Calculated properties

C2/m NbTe2(10-1) on P-43m Cu3VS4(100)
functional: r²SCAN+rVV10 with HSE06 band edges
remark: this method failed a lab check: a barrier's change between two metals on one substrate
Schottky barrier height for electrons: 1.40 eV
Schottky barrier height for holes: 0.60 eV

Ti3C2Cl2/1L arsenene contact
functional: r²SCAN+rVV10 with HSE06 band edges
remark: this method failed a lab check: a barrier's change between two contacts, against spectra
Schottky barrier height for electrons: 1.03 eV
Schottky barrier height for holes: 1.075 eV

ZrSiSe/1L MoTe2 contact
functional: r²SCAN+rVV10 with HSE06 band edges
remark: this method failed a lab check: a barrier's change between two contacts, against spectra
Schottky barrier height for electrons: 1.145 eV
Schottky barrier height for holes: 0.231 eV

Pt in place of Ti at the interface of TiN(001) on InP(001), 1.43×10¹⁴ per cm²
functional: r2SCAN
remark: the Fermi level reaches a band edge; an idealized interface; this method failed its lab check on Si and Ge
n-type Schottky barrier height: -0.19 eV
p-type Schottky barrier height: 1.22 eV

Pd2B on top of F-terminated diamond(110)
functional: r²SCAN with HSE06 band edges
remark: this method failed its lab check
Schottky barrier height for electrons: 0.61 eV
Schottky barrier height for holes: 4.68 eV

ZrC(100)/1L HfS2 contact
functional: r²SCAN+rVV10 with HSE06 band edges
remark: this method failed a lab check: a barrier's change between two contacts, against spectra
Schottky barrier height for electrons: 0.235 eV
Schottky barrier height for holes: 1.818 eV

YF3(010) (β-YF3 type) with a Pd(001) overlayer
functional: r²SCAN+rVV10 with HSE06 band edges
Schottky barrier height for electrons: 4.20 eV

YRh on top of 6H-SiC(0001)
functional: r²SCAN with HSE06 band edges
remark: this method failed its lab check
Schottky barrier height for electrons: 0.98 eV
Schottky barrier height for holes: 1.93 eV

rhombohedral B13C2(01-12)/fluorite-type HgF2(110) interface
functional: r²SCAN+rVV10 with HSE06 band edges
remark: this method failed a lab check: a barrier's change between two metals on one substrate
Schottky barrier height for electrons: -0.24 eV
Schottky barrier height for holes: 2.72 eV

ZrGe2 on ZnTe(001)
functional: r²SCAN with HSE06 band edges
remark: this method failed a lab check: a barrier's change between two contacts on one III–V crystal; this method failed a lab check: a barrier's change between two nitrides or other such compounds on Si or Ge
Schottky barrier height for electrons: 0.98 eV
Schottky barrier height for holes: 0.98 eV

cubic Fe(110)/half-Heusler NbFeSb(110) interface
functional: r²SCAN+rVV10 with HSE06 band edges
remark: this method failed a lab check: a barrier's change between two metals on one substrate
Schottky barrier height for electrons: 0.53 eV
Schottky barrier height for holes: 0.73 eV

cubic YPt3(111)/trigonal SnS2(0001) interface
functional: r²SCAN+rVV10 with HSE06 band edges
remark: this method failed a lab check: a barrier's change between two metals on one substrate
Schottky barrier height for electrons: 0.30 eV
Schottky barrier height for holes: 1.98 eV